When a B–vacancy defect pair (B_Si–V_O) in zircon-type hafnium orthosilicate (charge +1, Cs symmetry, atom: the defect's B, with 3 O as neighbours) is calculated with r²SCAN, the on-site force constant (stiffest axis, with all other atoms held) is 48.2 eV/Å², the on-site force constant (middle axis, with all other atoms held) is 38.9 eV/Å² and the on-site force constant (softest axis, with all other atoms held) is 17.2 eV/Å².

When a Cl–H defect pair (Cl_Se–Hᵢ) in 2H-tungsten(IV) selenide (2H polytype, at the measured lattice, charge 0, Cs symmetry, atom: the defect's H, with 1 W and 1 Cl as neighbours) is calculated with r²SCAN, the on-site force constant (stiffest axis, with all other atoms held) is 20.7 eV/Å², the on-site force constant (middle axis, with all other atoms held) is 2.22 eV/Å², the on-site force constant (softest axis, with all other atoms held) is 1.54 eV/Å² and the harmonic zero-point energy with H less that with D is 68 meV.

When a Cl–Si defect pair (Cl_C–Si_C) in 4H-carborundum (4H polytype, charge +2, Cs symmetry, atom: the defect's Si, with 4 Si as neighbours) is calculated with r²SCAN, the on-site force constant (stiffest axis, with all other atoms held) is 32.0 eV/Å², the on-site force constant (middle axis, with all other atoms held) is 29.3 eV/Å² and the on-site force constant (softest axis, with all other atoms held) is 23.2 eV/Å².

We ran r²SCAN on B on Al's site next to O on N's site in wurtzite AlN (P63mc) (charge -1, C1 but nearly Cs symmetry, atom: the defect's B, with 3 N and 2 Al as neighbours) and found that its on-site force constant (stiffest axis, with all other atoms held) is 20.0 eV/Å², its on-site force constant (middle axis, with all other atoms held) is 14.8 eV/Å² and its on-site force constant (softest axis, with all other atoms held) is 13.3 eV/Å².

When Al on Hf's site next to interstitial H in HfO2 (Pca21) (charge 0, C1 symmetry, atom: the defect's H, with 1 O and 1 Hf as neighbours) is calculated with r²SCAN, the on-site force constant (stiffest axis, with all other atoms held) is 41.8 eV/Å², the on-site force constant (middle axis, with all other atoms held) is 4.29 eV/Å², the on-site force constant (softest axis, with all other atoms held) is 1.37 eV/Å² and the harmonic zero-point energy with H less that with D is 89 meV.

When a N–Zn defect pair (N_O–Zn_Sn) in rutile stannic oxide (charge +3, C1 symmetry, atom: the defect's N, with 2 O as neighbours) is calculated with r²SCAN, the on-site force constant (stiffest axis, with all other atoms held) is 49.0 eV/Å², the on-site force constant (middle axis, with all other atoms held) is 46.2 eV/Å² and the on-site force constant (softest axis, with all other atoms held) is 5.64 eV/Å².

When a F–N defect pair (F_O–N_O) in alpha-stannous oxide (P4/nmm, No. 129) (charge 0, C2 symmetry, atom: the defect's F, with 4 Sn, 3 O and 1 N as neighbours) is calculated with r²SCAN, the on-site force constant (stiffest axis, with all other atoms held) is 5.96 eV/Å², the on-site force constant (middle axis, with all other atoms held) is 5.47 eV/Å² and the on-site force constant (softest axis, with all other atoms held) is 1.79 eV/Å².

When a Li–N defect pair (Li_Ga–N_O) in beta-gallia (charge +2, at a 3-fold site of O and a 4-fold site of Ga, C1 symmetry, atom: the defect's N, with 2 O, 1 Ga and 1 Li as neighbours) is calculated with r²SCAN, the on-site force constant (stiffest axis, with all other atoms held) is 41.8 eV/Å², the on-site force constant (middle axis, with all other atoms held) is 33.5 eV/Å² and the on-site force constant (softest axis, with all other atoms held) is 7.22 eV/Å².

We ran r²SCAN on F on O's site next to Si on Y's site in cubic Y2O3 (Ia-3) (charge -1, C1 symmetry, atom: the defect's F, with 3 Y and 1 O as neighbours) and found that its on-site force constant (stiffest axis, with all other atoms held) is 15.7 eV/Å², its on-site force constant (middle axis, with all other atoms held) is 4.55 eV/Å² and its on-site force constant (softest axis, with all other atoms held) is 2.75 eV/Å².

When a vacancy of Ge next to interstitial H in alpha-quartz GeO2 (P3121) (charge -1, C1 symmetry, atom: the defect's O, with 1 O and 1 Ge as neighbours) is calculated with r²SCAN, the on-site force constant (stiffest axis, with all other atoms held) is 29.1 eV/Å², the on-site force constant (middle axis, with all other atoms held) is 18.5 eV/Å² and the on-site force constant (softest axis, with all other atoms held) is 1.66 eV/Å².

When N on the B site in zinc-blende boron nitride (charge -1, Cs symmetry, atom: the defect's N, with 2 N as neighbours) is calculated with r²SCAN, the on-site force constant (stiffest axis, with all other atoms held) is 33.6 eV/Å², the on-site force constant (middle axis, with all other atoms held) is 28.8 eV/Å² and the on-site force constant (softest axis, with all other atoms held) is 15.8 eV/Å².

When Si on In's site next to interstitial O in bixbyite In2O3 (Ia-3) (charge +1, C1 symmetry, atom: the defect's O, with 1 O and 1 Si as neighbours) is calculated with r²SCAN, the on-site force constant (stiffest axis, with all other atoms held) is 33.2 eV/Å², the on-site force constant (middle axis, with all other atoms held) is 15.3 eV/Å² and the on-site force constant (softest axis, with all other atoms held) is 4.24 eV/Å².

We ran r²SCAN on a N–Si defect pair (N_P–Si_Ga) in gallium(III) phosphide (GaP) (charge 0, C3v symmetry, atom: the defect's N, with 1 Si and 3 Ga as neighbours) and found that its on-site force constant (stiffest axis, with all other atoms held) is 11.9 eV/Å², its on-site force constant (middle axis, with all other atoms held) is 6.79 eV/Å² and its on-site force constant (softest axis, with all other atoms held) is 6.75 eV/Å².

We ran r²SCAN on a N–vacancy defect pair (N_As–V_As) in gallium(III) arsenide (GaAs) (charge +3, Cs symmetry, atom: the defect's N, with 4 Ga as neighbours) and found that its on-site force constant (stiffest axis, with all other atoms held) is 13.6 eV/Å², its on-site force constant (middle axis, with all other atoms held) is 9.85 eV/Å² and its on-site force constant (softest axis, with all other atoms held) is 8.01 eV/Å².

We ran r²SCAN on F on O's site in wurtzite BeO (P63mc) (charge -1, Cs symmetry, atom: the defect's F, with 3 Be as neighbours) and found that its on-site force constant (stiffest axis, with all other atoms held) is 25.7 eV/Å², its on-site force constant (middle axis, with all other atoms held) is 8.76 eV/Å² and its on-site force constant (softest axis, with all other atoms held) is 6.06 eV/Å².

When interstitial H next to interstitial H in zinc-blende InP (F-43m) (charge 0, D2d symmetry, atom: the other of the defect's two H, with 1 H as neighbours) is calculated with r²SCAN, the on-site force constant (stiffest axis, with all other atoms held) is 32.7 eV/Å², the on-site force constant (middle axis, with all other atoms held) is 1.59 eV/Å², the on-site force constant (softest axis, with all other atoms held) is 0.27 eV/Å² and the harmonic zero-point energy with H less that with D is 55 meV.